Calculated properties

* the gas-phase reaction SiH3Cl + H2O → SiH3(OH) + HCl: transition-state theory on r²SCAN-D4//PBE0-D3(BJ) (remark: not checked against measurements; the barrier from the reactants' complex may be much higher) common logarithm of the pseudo-unimolecular rate constant in s⁻¹ at 200 °C with the co-reactant at 100 Pa -5.5, common logarithm of the pseudo-unimolecular rate constant in s⁻¹ at 300 °C with the co-reactant at 100 Pa -4.0, common logarithm of the pseudo-unimolecular rate constant in s⁻¹ at 400 °C with the co-reactant at 100 Pa -2.9
* dissociative ionization of gaseous RhCl2Br into RhCl2 + Br⁺ + 2 e⁻ by electron impact: PBE0-D3(BJ)//ωB97X-D3(BJ) (remark: not checked against measurements; a ground state's spin is unsure) thermochemical reaction threshold ΔE(0 K) 13.33 eV
* electron-induced heterolytic cleavage FeOF2 → FeF2⁺ + O⁻ in the gas phase: ωB97M-V//ωB97X-D3(BJ) (remark: not checked against measurements; unsure, as CCSD(T) disagrees; the double hybrid and the other functionals disagree) thermochemical reaction threshold ΔE(0 K) 11.35 eV
* antipolar Pbca HfO2 with a cation-site Si fraction of 3.12% and an uncompensated O-site vacancy fraction of 1.56%, relaxed lattice parameters and positions (zero stress), one Hf31SiO63 SQS, no configurational averaging: DFT (LDA) (remark: not checked against measurements) energy above the polar orthorhombic phase (Pca2_1) -8.5 meV per formula unit